Calculated properties

interstitial H near the interface of amorphous HfO2 on amorphous InGaZn4O7, 3.4 Å into the amorphous InGaZn4O7 from interface 1, bonded to 1 O at charge +1, bonded to 2 Zn at charge -1 by HSE06 (remark: one site in one model; a metastable level; a charge may be bound only by the small cell; this method missed its lab check) → transition level above valence band of amorphous InGaZn4O7 (0/-1) 1.38 eV, transition level below conduction band of amorphous InGaZn4O7 (0/-1) 1.09 eV, transition level above valence band of amorphous HfO2 (0/-1) 1.08 eV, transition level below conduction band of amorphous HfO2 (0/-1) 4.48 eV
Sn_Zn with added H near the a-Al2O3/a-InGaZn4O7 interface, 6.8 Å into the amorphous InGaZn4O7 from interface 1 by HSE06 (remark: one site in one model; one charge is only metastable; the glass itself may hold the carrier; this method missed its lab check) → transition level above valence band of amorphous InGaZn4O7 (+3/+2) 3.03 eV